A Ga atom (in Cl3GaHHfO2; bonded to 2 O, and to 2 O of the surface) of the adsorbed product of the step Ga-O-H* + HfCl4 → Ga-O-HfCl3* + HCl (earlier: GaMe3 binds at O-H and loses Me as CH4, then H2O replaces the grafted group's Me with OH, releasing CH4 (twice)) on OH-terminated α-cristobalite SiO2(101) bearing 4.9 single Si–OH groups per square nanometer (surface coverage 0.61 nm⁻²) was studied in PBEsol ΔSCF on r2SCAN+rVV10 geometries (remark: its lab check passed, but had no case like this; its calibration, in a metal, may not carry over; the product may have lower forms), where its Ga 2p3/2 core-electron binding energy (CEBE) from the adsorbate-free substrate's vacuum level on a scale anchored to one measured line equals 1123.79 eV.